We ran r2SCAN ΔSCF on r2SCAN+rVV10 geometries on a Cl atom (bonded to 3 Pt of the surface) of reacted HCl (split into Cl (on Pt) and H (on Pt)) on bare Pt(111) (coverage 0.94 per nm²) (remark: not checked against measurements; other products may be lower) and found that its core-level Cl 2p3/2 binding-energy shift (relative to Cl bonded to H in gaseous HCl, after adding the adsorbate-free surface's work function) is -3.15 eV, its initial-state part of the Cl 2p3/2 shift (relative to Cl bonded to H in gaseous HCl, after adding the adsorbate-free surface's work function) is 1.73 eV and its final-state (screening) part of the Cl 2p3/2 shift (relative to Cl bonded to H in gaseous HCl, after adding the adsorbate-free surface's work function) is -4.88 eV.

We ran PBEsol ΔSCF on r2SCAN+rVV10 geometries on a Cl atom (bonded to W, and to Ni of the surface) of intact adsorbed WCl6 on bare (110) face of NiAl (coverage 1.08 per nm²) (remark: not checked against measurements; partly dissociated, with a bond stretched by over 18%; may be in another magnetic state; at best metastable, as a reacted form is lower) and found that its core-level Cl 2p3/2 binding-energy shift (relative to Cl bonded to W in gaseous WCl6, after adding the adsorbate-free surface's work function) is -1.90 eV.